2H-WSe2 (P63/mmc) with Sb on 6.25% of the Se sites (2.0×10²¹ cm⁻³) (bulk layered crystal, periodic array of neutral dopants, at the undoped r2SCAN+rVV10 lattice, no spin-orbit coupling) was studied in LAK on r2SCAN+rVV10 geometries (remark: the same calculation in HSE06 missed its lab check; the sampled k-points may miss some valleys), where its hole optical effective mass (undoped host, same hole concentration, jellium background) equals 0.886 m0 and its unscreened plasma frequency ħω_p (undoped host, same hole density, compensating jellium) equals 1.77 eV. Within LAK on r2SCAN geometries, bulk BAs (F-43m) in which 1.56% of the boron sites are occupied by tin (impurity density 5.7×10²⁰ cm⁻³) (non-SOC calculation, ordered array of neutral impurities, host at its undoped r2SCAN lattice constants) (remark: the same calculation in HSE06 missed its lab check) is found to have a rigid-band electron optical effective mass of the undoped host at equal carrier density of 0.335 m0 and a rigid-band unscreened plasma energy of the pristine host at equal electron density of 1.53 eV. Within HSE06 on r2SCAN geometries, diamond (space group Fd-3m) doped with 3.12 at.% substitutional arsenic on carbon sites (5.5×10²¹ atoms/cm³) (non-SOC calculation, ordered array of neutral impurities, host at its undoped r2SCAN lattice constants) (remark: this method missed its lab check) is found to have a rigid-band electron optical effective mass of the undoped host at equal carrier density of 0.467 m0 and a rigid-band unscreened plasma energy of the pristine host at equal electron density of 4.05 eV. Within TASK on r2SCAN geometries, cubic SrTiO3 (Pm-3m) containing 1.0×10²¹ cm⁻³ substitutional Cl on O sites (2.08% site fraction) (non-SOC calculation, ordered array of neutral impurities, host at its undoped r2SCAN lattice constants) (remark: the same calculation in HSE06 missed its lab check; forms that distort the whole host were lower) is found to have a rigid-band electron optical effective mass of the undoped host at equal carrier density of 0.761 m0 and a rigid-band unscreened plasma energy of the pristine host at equal electron density of 1.38 eV. Within TASK on r2SCAN geometries, AlSb (F-43m) with C on 3.12% of the Sb sites (5.4×10²⁰ cm⁻³) (periodic array of neutral dopants, at the undoped r2SCAN+rVV10 lattice, no spin-orbit coupling) (remark: the same calculation in HSE06 missed its lab check) is found to have an optical mass m_opt of the pristine host in the rigid-band approximation (RBA) at equivalent hole doping of 0.409 m0 and a bare plasma energy for the same number of holes in the rigid bands of the undoped host of 1.34 eV. Within TASK on r2SCAN geometries, InAlP2 (P-4m2) with Si on 6.25% of the P sites (1.4×10²¹ cm⁻³) (ordered alloy, periodic array of neutral dopants, at the undoped r2SCAN lattice, no spin-orbit coupling) (remark: the same calculation in HSE06 missed its lab check) is found to have a hole optical effective mass (undoped host, same hole concentration, jellium background) of 0.684 m0 and an unscreened plasma frequency ħω_p (undoped host, same hole density, compensating jellium) of 1.66 eV. α-Ga2O3 (R-3c) with F on 4.17% of the O sites (2.6×10²¹ cm⁻³) (periodic array of neutral dopants, at the undoped r2SCAN lattice, no spin-orbit coupling) was studied in DFT (r2SCAN) (remark: the same calculation in HSE06 missed its lab check), where its rigid-band electron optical effective mass of the undoped host at equal carrier density equals 0.538 m0 and its rigid-band unscreened plasma energy of the pristine host at equal electron density equals 2.58 eV. Within LAK on r2SCAN geometries, BAs (F-43m) with Si on 3.12% of the B sites (1.1×10²¹ cm⁻³) (periodic array of neutral dopants, at the undoped r2SCAN lattice, no spin-orbit coupling) (remark: the same calculation in HSE06 missed its lab check) is found to have a rigid-band electron optical effective mass of the undoped host at equal carrier density of 0.376 m0 and a rigid-band unscreened plasma energy of the pristine host at equal electron density of 2.04 eV. cubic BN (F-43m) containing 2.7×10²¹ cm⁻³ substitutional Ge on B sites (3.12% site fraction) (non-SOC calculation, ordered array of neutral impurities, host at its undoped r2SCAN lattice constants) was studied in DFT (r2SCAN) (remark: the same calculation in HSE06 missed its lab check), where its rigid-band electron optical effective mass of the undoped host at equal carrier density equals 0.442 m0 and its rigid-band unscreened plasma energy of the pristine host at equal electron density equals 2.88 eV. Si3Ge:Sb (P-4m2, [Sb] = 1.9×10²⁰ cm⁻³, 0.521% of Si sites) (ordered alloy, periodic neutral dopants, site beside 2 Si and 2 Ge, undoped r2SCAN lattice, site symmetry mm2, no SOC) was studied in LAK on r2SCAN geometries (remark: the same calculation in HSE06 missed its lab check; another form is close in energy, and other methods may prefer it; the sampled k-points may miss some valleys), where its m*_opt (undoped host + jellium, same electron concentration) equals 0.444 m0 and its unscreened plasma energy Ep of the undoped host with an equal conduction-electron density on a uniform positive background equals 0.765 eV. bulk SiGe (F-43m) in which 3.12% of the silicon sites are occupied by vanadium (impurity density 7.3×10²⁰ cm⁻³) (ordered alloy, periodic dopants in charge state q = 0, undoped lattice parameters from r2SCAN, w/o SOC) was studied in HSE06 on r2SCAN geometries (remark: this method missed its lab check), where its optical mass m_opt of the pristine host in the rigid-band approximation (RBA) at equivalent hole doping equals 0.323 m0 and its bare plasma energy for the same number of holes in the rigid bands of the undoped host equals 1.77 eV. Within LAK on r2SCAN geometries, zinc-blende SiC (3C, F-43m) with 6.25% Be substitution on the Si sublattice (3.0×10²¹ dopants/cm³) (without spin-orbit coupling, r2SCAN cell size and shape kept as before doping, periodically spaced neutral dopants, local point group -43m) (remark: the same calculation in HSE06 missed its lab check; another form is close in energy, and other methods may prefer it) is found to have an optical mass m_opt of the pristine host in the rigid-band approximation (RBA) at equivalent hole doping of 0.768 m0 and a bare plasma energy for the same number of holes in the rigid bands of the undoped host of 3.30 eV.